First-principles data

BH3 + Br → BH2 + HBr reaction with all species adsorbed on Mo(111) by RPBE//rev-vdW-DF2 (remark: not checked against measurements) -> reaction energy (each species adsorbed separately) 2.09 eV
gas-phase reaction BiMe2F → BiMe2 + F by a collision-limit estimate on ωB97M(2)//PBE0-D3(BJ) (remark: not checked against measurements) -> log10 of an upper bound on the high-pressure rate constant in s⁻¹ (200 °C) -29.7, log10 of an upper bound on the high-pressure rate constant in s⁻¹ (300 °C) -21.6, log10 of an upper bound on the high-pressure rate constant in s⁻¹ (400 °C) -15.9
gas-phase reaction Ru(C6H6)(chd) + Si(O)(OSiH3)3 → Ru(cyclo[CH2CHCHCHCHCH])(C6H6) + Si(OH)(OSiH3)3, second reactant: a molecular model of a non-bridging oxygen, which is an Si-O radical; surface modeled: silica; chd: 1,3-cyclohexadiene by PBE0-D3(BJ)//ωB97X-D3(BJ) (remark: not checked against measurements) -> reaction enthalpy at 298 K -146.5 kJ/mol
clean NiAl(110) slab, surface Al atom (bonded to 6 Ni and 2 Al, and to O of the adsorbate; 0.2 Å above the adsorbate-free surface's top heavy atom) beside reacted MoOCl4 (split into Cl3MoO (on Al and Ni) and Cl (on Al and Ni)), coverage = 1.08/nm2 by r²SCAN+rVV10 (remark: other products may be lower) -> shortest bond length Al-Ni 2.45 Å, longest bond length Al-Ni 2.67 Å, bond length Al-Al 2.89 Å, bond length Al-O (to the adsorbate) 1.90 Å
clean RuAl(110) slab, surface Ru atom (bonded to 6 Al and 4 Ru, and to B and Cl of the adsorbate; 0.1 Å above the adsorbate-free surface's top heavy atom; one of 2 alike) beside reacted BCl3 (split into BCl2 (on Ru) and Cl (on Al and Ru)), coverage = 1.00/nm2 by PBEsol ΔSCF on r²SCAN+rVV10 geometries (remark: its lab check passed, but had no case like this; its calibration, in a metal, may not carry over; other products may be lower) -> core-level Ru 3d5/2 binding energy (from the Fermi level, calibrated to one measured line) 278.93 eV
process MoO2(NH)(a) → MoO(OH)N(a) on a β-Mo2N(001) slab terminated by Mo/N by optB88-vdW//rev-vdW-DF2 (remark: the same calculation in rev-vdW-DF2 missed its lab check) -> activation barrier from the adsorbed reactant 1.81 eV
cubic ZnS (F-43m), 30-degree Shockley partial, Burgers vector 1/6⟨112⟩, line along ⟨110⟩, glide plane (111), core structure: glide set, unreconstructed, dipole array with cores 18 Å apart by r2SCAN meta-GGA (remark: not checked against measurements) -> smallest bond angle (at the Zn core) 95 degrees, largest bond angle (at the Zn core) 126 degrees, lowest change in an atom's Voronoi volume from the bulk (at the Zn core) -2.2 %, highest change in an atom's Voronoi volume from the bulk (at the Zn core) 14.1 %
amorphous InGaZnO_x (In/Ga/Zn molar ratio 2/1/2), O atom (bonded to 2 In and 1 Zn; 2.76 Å from the defect) at interstitial H (charge -1; as H on metal; nearest metals Zn at 1.7 Å, Zn at 1.7 Å, In at 2.7 Å, In at 3.2 Å and Zn at 3.4 Å) by LAK on r²SCAN geometries (remark: such values missed their lab check; a learned potential made the glass; usually not the lowest form at this charge) -> quadrupole coupling C_Q of ¹⁷O 5.38 MHz
reaction Ru(Me-amd)2(CO)2* → Ru(Me-amd)(CO)2* + Me-amd* on Ru/Si-terminated CsCl-type RuSi(110), Me-amd: N,N'-dimethylacetamidinate by r²SCAN+rVV10//rev-vdW-DF2 (remark: the same calculation in rev-vdW-DF2 missed its lab check; DFT didn't follow the whole path) -> activation barrier from the adsorbed reactant 0.34 eV, energy of the transition state relative to the gas-phase reactant -0.82 eV
bare CoSi2(111), ending in a Si-Co-Si trilayer, O atom (bonded to 2 O) of intact adsorbed O3, coverage 0.91 per nm² by r²SCAN+rVV10 (remark: at best metastable, as a reacted form is lower) -> bond length O-O 1.49 Å, height above the adsorbate-free surface's top heavy atom 1.9 Å
gaseous NiClBr, name: bromochloronickel by B2GP-PLYP-D3(BJ)//ωB97X-D3(BJ) (remark: not checked against measurements) -> vertical ionization energy 10.98 eV, adiabatic electron affinity 3.50 eV
SiO2(101) surface in the α-cristobalite phase with a silanol number of 4.9 OH/nm² (single silanols), etch step (*O)3SiBr + HF(g) → (*O)3SiF + HBr(g) (HF replacing Br), simulation cell of 1.63 nm² by rev-vdW-DF2//r²SCAN+rVV10 (remark: r2SCAN+rVV10 missed its lab check on barriers) -> activation barrier (from the adsorbed state) 1.52 eV, transition-state energy (relative to the separated reactants) 1.01 eV, reverse barrier (from the adsorbed products) 1.80 eV
a-Si3N4 slab terminated by NH2 (4.3 nm⁻²) and NH (4.3 nm⁻²), reaction N-H* + Si2Cl6 → N-Si(SiCl3)Cl2* + HCl, supercell area 1.16 nm², p_gas = 10 Pa by transition-state theory on optB88-vdW//r²SCAN+rVV10 (remark: r2SCAN+rVV10 missed its lab check on sticking probabilities; includes a surface proton's move; its edge-sharing tetrahedra may be unusually reactive; one patch of a glass that a learned potential made; the slab has a lower form) -> Arrhenius activation energy of the reaction from the adsorbed state (250 °C) 0.64 eV, log10 of the rate constant of the reaction from the adsorbed state in s⁻¹ (250 °C) 6.4
fluorinated β-Ga2O3(010), with 11.6 F per nm², reaction Ga* + 3 F* + 3 SiBr4(g) → Ga vacancy + GaBr3(g) + 3 SiFBr3(g) at a top Ga atom (originally bonded to 3 F and 2 O), 1.37 nm² cell by r²SCAN+rVV10 (remark: this method missed its lab check on which materials etch; the surface is metastable, as it has a lower form) -> overall reaction energy per atom removed 1.76 eV
gaseous SiF2(OEt), name: ethoxodifluorosilicon by r²SCAN-D4//ωB97X-D3(BJ) (remark: not checked against measurements) -> vertical ionization energy 9.22 eV, adiabatic ionization energy 7.81 eV, vertical electron affinity 0.94 eV, adiabatic electron affinity 1.80 eV, anion vertical detachment energy 2.68 eV
the aqueous equilibrium [In(H2O)6]³⁺ + C2F3O2⁻ ⇌ [In(C2F3O2)(H2O)5]²⁺ + H2O, ligand, in any protonation state: trifluoroacetate by ωB97M-V/SMD//B3LYP-D4 with 12 explicit outer waters plus a DLPNO-CCSD(T) correction found without them (remark: the same calculation in ωB97M-V/SMD missed its lab check; the method's mean absolute error on like measurements is 2.3 log units) -> log10 of the binding constant at 25 °C 2.6
cubic Al (Fm-3m), exchange of a solute Re atom with a neighboring Al vacancy, jump distance 2.83 Å, fractional displacement (0, 0.5, 0.5) by r2SCAN meta-GGA (remark: not checked against measurements; may depend on the cell's size) -> energy barrier 2.46 eV
Ru vacancy in a stack of amorphous Al2O3 between Ru(0001) electrodes, interface 1, electrode-side interfacial plane, coordination 1 O + 9 Ru, 10.5×10^13 cm^-2 by HSE06 hybrid DFT (remark: one site in one model; includes a wider rearrangement of the stack; run without spin; a hybrid's energy for a metal is a doubtful reference; not checked against measurements) -> formation energy at the electrode's Fermi level (against hcp Ru) 1.50 eV
bare Pnma-NiSi(010) (shortest cell edge along b), Si atom (in SiH2; bonded to 2 H, and to 2 Si and Ni of the surface) of reacted SiH3 (split into SiH2 (on Ni and Si) and H (on Si)), coverage = 0.89/nm2 by r²SCAN ΔSCF on r²SCAN+rVV10 geometries (remark: not checked against measurements; the thin slab distorts; the surface is metastable, as it has a lower form; other products may be lower) -> core-level Si 2p3/2 binding-energy shift (relative to Si bonded to 4 H in gaseous SiH4, after adding the adsorbate-free surface's work function) -2.93 eV, initial-state part of the Si 2p3/2 shift (relative to Si bonded to 4 H in gaseous SiH4, after adding the adsorbate-free surface's work function) 0.84 eV, final-state (screening) part of the Si 2p3/2 shift (relative to Si bonded to 4 H in gaseous SiH4, after adding the adsorbate-free surface's work function) -3.77 eV
clean GaAs(110) surface, reaction Si (adatom) + Ga (top layer) → Si (top layer) + Ga (adatom) (incorporation of an adatom), A = 1.35 nm² per surface cell by RPBE//r²SCAN+rVV10 (remark: not checked against measurements) -> incorporation energy (negative if favourable) -0.96 eV
zinc-blende GeSi, Ca(Ge) center by HSE06 hybrid DFT (remark: not converged with the cell's size; a charge may not be stable; unreliable, as a larger cell changes the relaxation energy greatly) -> mean phonon energy (hole capture at charge -2) 24 meV
amorphous InGaZnO_x (In/Ga/Zn molar ratio 1/3/6), O atom (bonded to 4 Zn at 1.91 to 2.09 Å), quenched structure 4, no defects by LAK on r²SCAN geometries (remark: such values missed their lab check; a learned potential made the glass) -> quadrupole coupling C_Q of ¹⁷O 0.99 MHz
TiN(001)/a-HfO2/TiN(001) stack with 5.2 extra O atoms per nm², interstitial C (in the electrode's outer plane; nearest its centre are C at 0.0 Å, N at 1.3 Å and Ti at 2.0 Å) in a stack by PBEsol on r²SCAN geometries (remark: atoms' shifts narrowly missed their lab check; one small model of the interface; the stack has a lower, rebuilt form; includes a wider rearrangement of the stack; atoms move off their sites) -> initial-state N 1s binding-energy shift caused by the defect (one atom 1.3 Å from the defect's centre) 0.20 eV, initial-state Ti 2p binding-energy shift caused by the defect (one atom 2.0 Å from the defect's centre) -0.37 eV, initial-state Ti 2p binding-energy shift caused by the defect (one atom 2.2 Å from the defect's centre) -0.54 eV, initial-state Ti 2p binding-energy shift caused by the defect (one atom 2.3 Å from the defect's centre, the lower in value of 2 sorts there) -0.23 eV, initial-state Ti 2p binding-energy shift caused by the defect (one atom 2.3 Å from the defect's centre, the higher in value of 2 sorts there) -0.11 eV, initial-state O 1s binding-energy shift caused by the defect (mean over 2 atoms 3.0 Å from the defect's centre) 0.05 eV
gas-phase dissociation MoCl3(NCMe)2⁺ → MoCl3(NCMe)⁺ + MeCN, NCMe: acetonitrile by ωB97M-V//ωB97X-D3(BJ) (remark: not checked against measurements) -> dissociation energy at 0 K 2.00 eV
aqueous cleavage of the Si-H bond of Si(SiH3)3-H (a cluster model of silicon) by water (helped by ethylenediamine), 3 extra explicit H2O, [etchant] = 1 M, associative pathway by LC-ωPBE-D3(BJ)/SMD//B3LYP-D4 (remark: this method missed its lab check; the change with temperature is unreliable) -> log10 of the Eyring rate per bond in s⁻¹ (80 °C, 1 mol/L of etchant) -1.8
(La, Ta) co-doped monoclinic Hf0.5Zr0.5O2 (P21/c) with 6.25% La and 6.25% Ta on the cation sites, stress-free, Hf14Zr14La2Ta2O64 SQS supercell, one configuration by HSE06 on r²SCAN+rVV10 geometries (remark: not checked against measurements) -> energy relative to the polar Pca21 phase -46.3 meV per formula unit
an isolated pair of neutral H and In atoms, lowest electronic state found by scalar-relativistic r²SCAN -> highest occupied orbital energy (0.6 Å apart) -4.05 eV, highest occupied orbital energy (0.7 Å apart) -3.94 eV, highest occupied orbital energy (0.8 Å apart) -3.82 eV, highest occupied orbital energy (0.9 Å apart) -3.91 eV, highest occupied orbital energy (1 Å apart) -4.04 eV, highest occupied orbital energy (1.1 Å apart) -4.19 eV
polar orthorhombic (Pca21) ZrO2 with Si on 3.12% of the cation sites, stress-free, one quasi-random Zr31SiO64 cell, single domain, axis 1 the long one and 3 along the polarization as counted from fluorite by r²SCAN+rVV10 (remark: not checked against measurements) -> elastic constant C44 78 GPa, elastic constant C55 72 GPa, elastic constant C66 110 GPa
an O vacancy in amorphous Ga-Zn oxide (Ga:Zn = 1:2), 156-atom sample no. 6 by r²SCAN + transition-state theory (remark: a learned potential made the glass; not checked against measurements) -> log10 of the defect's diffusivity in cm²/s (charge +2, at 100 °C) -16.3, log10 of the defect's diffusivity in cm²/s (charge +2, at 200 °C) -13.0, log10 of the defect's diffusivity in cm²/s (charge +2, at 300 °C) -11.0, log10 of the defect's diffusivity in cm²/s (charge +2, at 400 °C) -9.6
AlCl3 adsorbed on bare Au(111), coverage 0.86 per nm², intact by r²SCAN+rVV10 (remark: the real surface's reconstruction is left out) -> shortest bond from adsorbate Al to surface Au 2.50 Å, largest change in Al-Cl bond length on adsorption 0.073 Å
tBuOH adsorbed on bare Ge(100), with buckled dimers (p(2×2)), associative (non-dissociative) adsorption at 0.78 nm⁻² by r²SCAN+rVV10 -> deformation energy of the surface 0.09 eV, deformation energy of the adsorbate 0.08 eV, interaction energy of the deformed adsorbate and surface -1.18 eV, nonlocal dispersion term of the adsorption energy -0.34 eV
gaseous TeMe(vinyl)⁺, doublet, cation of: methyl(vinyl)tellurium by ωB97X-D3(BJ) -> shortest Te-C distance (center to ligand) 2.037 Å, longest Te-C distance (center to ligand) 2.103 Å, C-Te-C angle 97 degrees